Formula  Case  Method  Remark  Harmonic frequency ω [cm-1]
α-cristobalite SiO2(101) with 4.9 single silanols per nm²  loss peak (mostly the antisymmetric deformation of CH3 bonded to N) in the infrared difference spectrum (after less before, reacting groups only, field normal to the surface, 20 cm-1 line width) of the step O-Hf(C5H5)(NMe2)(OH)* + H2O → O-Hf(C5H5)(OH)2* + HNMe2 (earlier: HfCp(NMe2)3 binds at O-H and loses NMe2 as HNMe2, then H2O replaces the grafted group's NMe2 with OH, releasing HNMe2), 1.6 nm² cell  r2SCAN+rVV10  such values missed their lab check in r2SCAN+rVV10; the product may have lower forms  1511